Calculated properties

## the aqueous cleavage of the Si-C bond of Si(OH)3-CH3 (a cluster model of a low-k organosilicate) by OH⁻, 4 further explicit waters, etchant at 1 mol/L, associative path
LC-ωPBE-D3(BJ)/SMD//B3LYP-D4 results
remark: this method missed its lab check
ΔG_RC relative to isolated reactants (T = 25 °C): -5.3 kJ mol⁻¹
Gibbs free energy of the first transition state (Si-O bond formation) relative to the separated reactants at 25 °C: 57.4 kJ mol⁻¹
Gibbs free energy of the intermediate (adduct) relative to the separated reactants at 25 °C: 40.5 kJ mol⁻¹
G(TS2) − ΣG(isolated reactants) for Si–C bond breaking with H transfer at 25 °C: 141.8 kJ mol⁻¹
relative Gibbs energy of the post-reaction complex (25 °C, separated reactants as zero): -94.3 kJ mol⁻¹

## aqueous-phase scission of the silicon–oxygen bond in SiF₃-OSiH₃ (a molecular model for SiO₂) by H₃PO₄, 4 additional explicit water molecules, 1 M etchant, associative mechanism
LC-ωPBE-D3(BJ)/SMD//B3LYP-D4 results
remark: this method missed its lab check
ΔG_RC relative to isolated reactants (T = 25 °C): 18.8 kJ mol⁻¹
Gibbs free energy of the first transition state (Si-O bond formation) relative to the separated reactants at 25 °C: 21.5 kJ mol⁻¹
ΔG(INT1, adduct) at 25 °C relative to separated reactants: -1.0 kJ mol⁻¹
free energy of the second transition state (formation of the Si–O bond) relative to the isolated reactants at 25 °C: 30.8 kJ mol⁻¹
second-intermediate free energy referenced to the free reactants (adduct, 25 °C): 3.0 kJ mol⁻¹
ΔG(INT3, adduct) vs. separated reactants at 25 °C: 13.8 kJ mol⁻¹

## Si(CH₃)F₂–OSiH₃ + H₃PO₄ (aqueous Si–O cleavage, low-k organosilicate cluster model), 3 additional explicit water molecules, 1 M etchant, associative mechanism
PBE0-D3(BJ)/SMD//B3LYP-D4 results
remark: this method missed its lab check
ΔG_RC relative to isolated reactants (T = 25 °C): 30.8 kJ mol⁻¹
Gibbs free energy of the first transition state (Si-O bond formation) relative to the separated reactants at 25 °C: 55.4 kJ mol⁻¹
ΔG(INT1, adduct) at 25 °C relative to separated reactants: 48.8 kJ mol⁻¹
Gibbs free energy of the second transition state (H transfer) relative to the separated reactants at 25 °C: 62.2 kJ mol⁻¹
second-intermediate free energy referenced to the free reactants (adduct, 25 °C): 61.7 kJ mol⁻¹
relative Gibbs energy of the post-reaction complex (25 °C, separated reactants as zero): 30.5 kJ mol⁻¹

## the aqueous cleavage of the Si-Si bond of SiH(SiH3)F-SiH3 (a cluster model of silicon) by NH2O⁻, 3 further explicit waters, etchant at 1 mol/L, associative path
DLPNO-CCSD(T)/CBS//B3LYP-D4 plus ωB97M-V/SMD solvation results
remark: this method missed its lab check
ΔG_RC relative to isolated reactants (T = 25 °C): 28.7 kJ mol⁻¹
ΔG(INT1, adduct) at 25 °C relative to separated reactants: -33.5 kJ mol⁻¹
relative Gibbs energy ΔG of INT2 (bond cleaved, incoming group bound to the central atom, 25 °C, separated reactants as zero): 13.5 kJ mol⁻¹
relative Gibbs energy of the third transition state (Si-O bond formation, 25 °C, separated reactants = 0): 21.0 kJ mol⁻¹
G_rel of intermediate 3 (bond cleaved, new substituent on the central atom, 25 °C, zero at isolated reactants): 27.1 kJ mol⁻¹
relative Gibbs energy of the post-reaction complex (25 °C, separated reactants as zero): -131.1 kJ mol⁻¹

## Si–O scission (cluster: Si(CH₃)(OH)₂-OSi(OH)₃, model for: low-k OSG, etchant: aq. H₂F₃⁻), 3 additional explicit water molecules, 1 M etchant, associative mechanism
r²SCAN-D4/SMD//B3LYP-D4 results
remark: this method missed its lab check
ΔG_RC relative to isolated reactants (T = 25 °C): -12.3 kJ mol⁻¹
G_rel of the 1st TS (Si–F formation with 2-fold H transfer, 25 °C, separated reactants as reference): 49.5 kJ mol⁻¹
ΔG(INT1, adduct) at 25 °C relative to separated reactants: 32.5 kJ mol⁻¹
second-intermediate free energy referenced to the free reactants (adduct, 25 °C): 30.7 kJ mol⁻¹
ΔG‡ for Si-O bond cleavage via TS3 measured from the separated reactants at 25 °C: 36.2 kJ mol⁻¹
relative Gibbs energy of the post-reaction complex (25 °C, separated reactants as zero): -18.7 kJ mol⁻¹

## HF-induced splitting of Ga(OH)₂(H₂O)-NHGa(OH)₂(H₂O) (GaN model cluster) at its Ga–N bond with H₃O⁺ as co-reactant under aqueous conditions, 3 more waters included explicitly, 1 mol dm⁻³ etchant with its components already associated, metal first takes up the new ligand
ωB97M-V/SMD//B3LYP-D4 results
remark: this method missed its lab check; includes the metal's uptake of water; the metal may hold too few waters; forms with a further bridge, which can be much lower, were left out
ΔG_RC relative to isolated reactants (T = 25 °C): -57.4 kJ mol⁻¹
Gibbs free energy of the first transition state (Ga-F bond formation) relative to the separated reactants at 25 °C: -25.0 kJ mol⁻¹
Gibbs free energy change from the separated reactants to the bond-intact intermediate bearing a new non-water ligand on the metal center at 25 °C: -75.1 kJ mol⁻¹
relative Gibbs energy of the post-reaction complex (25 °C, separated reactants as zero): -90.2 kJ mol⁻¹

## aqueous-phase Si–N bond breaking by HF in silicon nitride modeled by the Si(NH₂)₃-NH₂ cluster, no further explicit solvent waters, etchant at 1 M, associative pathway
LC-ωPBE-D3(BJ)/SMD//B3LYP-D4 results
remark: this method missed its lab check
ΔG_RC relative to isolated reactants (T = 25 °C): -26.2 kJ mol⁻¹
ΔG‡(TS1) vs. separated reactants (Si–F formation + H transfer, 25 °C): 10.9 kJ mol⁻¹
Gibbs free energy of the intermediate (adduct) relative to the separated reactants at 25 °C: -65.2 kJ mol⁻¹
Gibbs energy of the Si–N cleavage transition state (TS2) at 25 °C measured from the reactants at infinite separation: -48.2 kJ mol⁻¹
relative Gibbs energy of the post-reaction complex (25 °C, separated reactants as zero): -72.9 kJ mol⁻¹

## H₂O₂/NH₃ oxidation of the Ge-H bond in the SiGe cluster model GeH₂(SiH₃)-H, in water, +3 explicit H2O, [preassociated etchant] = 1 M, one-step oxidation
PBE0-D3(BJ)/SMD//B3LYP-D4 results
remark: this method missed its lab check
ΔG_RC relative to isolated reactants (T = 25 °C): 26.4 kJ mol⁻¹
transition-state Gibbs free energy relative to separated reactants, Ge-O and H-O formation, Ge-H and O-O cleavage and H transfer at 25 °C: 132.9 kJ mol⁻¹
relative Gibbs energy of the post-reaction complex (25 °C, separated reactants as zero): -329.0 kJ mol⁻¹